Simulation summary

cubic BAs (F-43m), Hf on B's site, charge +1, Hf relaxed off the site | DFT-HSE06 (remark: from a small supercell, whose images affect the defect strongly) | on-site force constant of Hf along the softest direction 6.7 eV/Å² | Hf self-force constant in the principal direction of intermediate stiffness 27.3 eV/Å² | largest eigenvalue of the on-site force-constant matrix of Hf 27.3 eV/Å²
zinc-blende gallium arsenide, substitutional Hf impurity at the Ga site, charge state +1 | DFT-PBEsol (remark: from a small supercell, whose images affect the defect strongly) | onsite force constant Φii of the hafnium atom along any direction 13.4 eV/Å²
wurtzite AlN (P63mc), Hf on Al's site, charge +1 | DFT-HSE06 | on-site force constant of Hf along the softest direction 27.8 eV/Å² | Hf self-force constant in the principal direction of intermediate stiffness 35.8 eV/Å² | largest eigenvalue of the on-site force-constant matrix of Hf 35.8 eV/Å²
indium gallium zinc oxide (R3m), substitutional Hf impurity at the Ga site, ordered model, q = +1 | DFT-r2SCAN | on-site force constant of Hf along the softest direction 25.1 eV/Å² | Hf self-force constant in the principal direction of intermediate stiffness 34.4 eV/Å² | largest eigenvalue of the on-site force-constant matrix of Hf 34.4 eV/Å²
alpha-Ga2O3 (R-3c), Hf on Ga's site, charge +1 | DFT-r2SCAN | on-site force constant of Hf along the softest direction 24.4 eV/Å² | Hf self-force constant in the principal direction of intermediate stiffness 29.0 eV/Å² | largest eigenvalue of the on-site force-constant matrix of Hf 29.0 eV/Å²
4H-silicon carbide, substitutional Hf impurity at the C site, polytype 4H, h site, charge q = +2, relaxed off-site into a configuration resembling Hf_i–V_C | DFT-HSE06 (remark: from a small supercell, whose images affect the defect strongly) | on-site force constant of Hf along the softest direction 25.5 eV/Å² | Hf self-force constant in the principal direction of intermediate stiffness 35.8 eV/Å² | largest eigenvalue of the on-site force-constant matrix of Hf 40.7 eV/Å²
zinc-blende Ge0.5Si0.5, substitutional Hf impurity at the Ge site, ordered host, charge-neutral defect with hafnium relaxed off-center | DFT-HSE06 (remark: from a small supercell, whose images affect the defect strongly) | on-site force constant of Hf along the softest direction 5.0 eV/Å² | Hf self-force constant in the principal direction of intermediate stiffness 17.5 eV/Å² | largest eigenvalue of the on-site force-constant matrix of Hf 17.5 eV/Å²
cubic indium arsenide (F-43m), substitutional Hf impurity at the In site, charge state +1 | DFT-PBEsol (remark: the host's gap nearly or wholly closes in this functional) | onsite force constant Φii of the hafnium atom along any direction 12.4 eV/Å²